Simulation summary

We ran r2SCAN+rVV10 on rubidium hexaiodopalladate in #225 and found that its Pugh's ratio B/G is 2.40, its compressional wave velocity is 2.27 km/s, its transverse wave speed cT is 1.18 km/s, its average sound speed v_avg is 1.32 km/s, its Debye characteristic temperature is 116 K and its minimum lattice contribution to the thermal conductivity is 0.23 W/m-K.